Simulation summary

GGA-PBEsol run on RhNiCu2 intermetallic (No. 12) finished: volume = 11.7 Å³/atom
GGA-PBEsol run on zirconium niobium nickel silicide (ZrNbNiSi2) (No. 12), (100) surface, 8.7 Å film finished: work function = 3.92 eV
r²SCAN run on Ti2CrCo intermetallic (No. 225) (remark: doubtful) finished: bulk modulus = 102 GPa
HSE run on alpha-trigermanium tetranitride, Ge-site Nb (site 2 of 2), 1 in 12 finished: computed widest gap near the Fermi level = 2.199 eV, computed gap between filled and empty levels = 1.028 eV, net spin moment of the cell = 1 μB, largest spin moment on one atom = 0.490 μB
HSE run on VIr2Te3Se3 (Cm) finished: largest spin moment on one atom = 2.103 μB
GGA-PBEsol run on SnGe3S2Te2 (No. 8) finished: volume = 24.1 Å³/atom
r²SCAN run on Ni7Sn intermetallic (No. 225), neutral Ni-on-Sn antisite, 32-atom cell, Sn-rich finished: defect formation energy = 0.27 eV
GGA-PBEsol run on CsCl-type cobalt monosilicide, Co-site W, 6.25% W finished: density of states within about 0.4 eV of the Fermi level = 0.629 states/eV per atom, spin polarisation near the Fermi level = -26.47 %, net spin moment of the cell = 6.981 μB, largest spin moment on one atom = 0.781 μB
HISS run on RaFAt (No. 129) finished: computed band gap = 4.38 eV
MS0 run on lanthanum palladium silver silicide (La2Pd4AgSi3) (No. 115), Pd-site Li (site 2 of 3), 1 in 16 finished: density of states within about 0.4 eV of the Fermi level = 0.540 states/eV per atom
r²SCAN run on InGaB2As3Sb (P1) finished: density of states within about 0.4 eV of the Fermi level = 0.094 states/eV per atom, energy of mixing from In2B2As3Sb and Ga2B2As3Sb in the Cm structure = 16.75 meV/atom
r²SCAN run on Hf6PdCu intermetallic (No. 12), Cu-site Ag, 1 in 4 finished: substitution energy = 0.26 eV
r²SCAN run on Ca6ZnGa intermetallic (No. 139), (100) surface, 7.8 Å film finished: surface energy = 0.60 J/m2
r²SCAN run on BaSrZrTaO6 (F-43m) finished: energy of formation = -3.35 eV/atom
r²SCAN run on lithium strontium iridium oxide (LiSr3IrO6) (No. 167), Sr-site Na, 1 in 12 finished: substitution energy = 3.21 eV
GGA-PBEsol run on MgVCo2 (P4/mmm), (110) surface, 4.0 Å film finished: net moment = 0.00 μB/atom
r²SCAN run on infinite-layer SrCuO2, O-site As, 1 in 16 finished: lattice constant a = 3.992 Å, lattice constant c = 3.524 Å, change in volume per atom = 6.659 %
r²SCAN run on NbW2 intermetallic (No. 164), neutral missing W atom (next to 3 Nb and 5 W), 36-atom cell finished: density of states within about 0.4 eV of the Fermi level = 0.571 states/eV per atom
r²SCAN run on PtIn2 (I4/mcm), (101) surface, 10.6 Å film finished: surface energy = 0.80 J/m2
HSE06+D3(BJ) run on Pt5Se8Te2 (No. 156), neutral missing Se atom (site 8 of 8), 45-atom cell, from the pure elements (remark: doubtful: it includes the strain energy of another functional's geometry) finished: defect formation energy = 2.42 eV
GGA-PBEsol run on La3Pd2CuIn3 (P31m) finished: density of states within about 0.4 eV of the Fermi level = 0.604 states/eV per atom
GGA-PBEsol run on Ga3AlN3P (R3m), C substituting for N, 1 in 12 (remark: doubtful) finished: substitution energy = 3.02 eV
HSE06+D3(BJ) run on Hf4S3Se4Te (P3m1), Zr substituting for Hf (site 2 of 4), 6.25% Zr (remark: doubtful: the k-mesh, or the interpolation on it, may be too coarse) finished: density of states within about 0.4 eV of the Fermi level = 0.117 states/eV per atom
GGA-PBEsol run on MgIn2 intermetallic (No. 15), Mg-site Cd, 1 in 8 finished: lattice constant a = 6.421 Å, lattice constant b = 6.411 Å, lattice constant c = 14.09 Å, mean distance from the doped site to its 12 nearest neighbours = 3.214 Å, change in volume per atom = 0.229 %
HSE run on rubidium potassium niobium oxide (Rb2KNbO4) (No. 121), K-site Ba, 1 in 4 (remark: doubtful: it includes the strain energy of another functional's geometry) finished: substitution energy = -0.09 eV
r2SCAN+SOC run on ScPd2Ga (P63/mmc), (10-10) surface, 7.4 Å film finished: computed band gap = 0.00 eV
HSE run on BaAg2VSeS3 (P1) finished: largest spin moment on one atom = 1.086 μB
DD-r2SCANH run on chalcopyrite CuBSe2 (I-42d) finished: computed widest gap near the Fermi level = 2.414 eV, computed gap between filled and empty levels = 2.414 eV
rMGGAC run on chromium disulfide (CrS2) (No. 160), freestanding sheet, 3 layers finished: mean electron mass = 0.87 m_e
rVV10 run on FeCuO (P4/nmm), sheet, 2 layers (remark: not the ground state) finished: net moment = 1.08 μB/atom
GGA-PBEsol run on ZrNbSi4 (F222) finished: computed band gap = 0.00 eV
r2SCAN+SOC run on Mg2Sn2PAs3 (No. 5), P-site N, 1 in 4 (remark: doubtful: it includes the strain energy of another functional's geometry) finished: substitution energy = 0.78 eV